First-principles data

Calculations on a neutral Ti vacancy in Ti2Cr2C3N [R-3m] (32-atom cell) with DFT-PBEsol yield a density of states within about 0.4 eV of the Fermi level of 0.513 states/eV per atom, a spin polarisation near the Fermi level of 11.27 %, a net spin moment of the cell of 4.387 μB and a largest spin moment on one atom of 0.720 μB. Calculations on the (110) facet of tungsten titanium oxide (WTiO4) [Pmc2_1, No. 26] (thickness t = 3.6 Å) with BLYP yield an ionization energy of 4.7 eV. With DFT-HSE06, we obtain for a Ni_Mg center in magnesium nitride [Ia-3, No. 206] (1 out of 24) a lattice constant a of 9.900 Å, a mean distance from the doped site to its 4 nearest neighbours of 2.124 Å and a change in volume per atom of -0.568 %. With DFT-r2SCAN, we obtain for Nb substituting for W in K2WCl4Br2 [I4/m] (1 in 4) a lattice constant a of 6.967 Å, a lattice constant c of 10.44 Å, a mean distance from the doped site to its 6 nearest neighbours of 2.461 Å and a change in volume per atom of 0.287 %. With DFT (LDA), we obtain for the (110) surface of V4Cr5 [I4/mmm] (6.1 Å film) a density of states within about 0.2 eV of the Fermi level of 1.304 states/eV per atom. With MACE-MPA-0 (machine-learned potential), we obtain for intermetallic Sc2Fe3Cu [P6_3/mmc, No. 194] a lowest optical phonon at the zone centre (negative if imaginary) of 100.9 cm⁻¹. Calculations on In6AlGa3P2As8 [C2, No. 5] with MACE-MPA-0 (machine-learned potential) yield an energy of formation of -0.3 eV/atom. With rVV10, we obtain for a Zn_Tl center (4-fold site) in thallium zirconium sulfide (Tl4ZrS4) [C2/m, No. 12] (1 out of 12) a substitution energy of 0.9 eV. With r2SCAN+SOC, we obtain for the (110) facet of intermetallic Ir3Rh2 [I4/mmm, No. 139] (thickness t = 5.7 Å) (remark: doubtful: it includes the strain energy of another functional's geometry) a surface energy of 2.9 J/m2. Calculations on an As_S center in WSTe [F-43m, No. 216] (1 out of 16) with DFT-HSE06 (remark: doubtful: the cells may differ in a second way, such as a distortion that only some of them made, so their differences needn't come from the stated change) yield a density of states within about 0.4 eV of the Fermi level of 0.379 states/eV per atom. With r2SCAN+rVV10, we obtain for a Ca_La center in zircon-type lanthanum vanadate (1 out of 6) a substitution energy of 4.7 eV. Calculations on a neutral Os vacancy in ThOs2 [Fd-3m] (24-atom cell) with DFT-r2SCAN yield a mean outward shift of the defect site's first shell of neighbours of 0.002 Å and a largest shift of a host atom of 0.063 Å.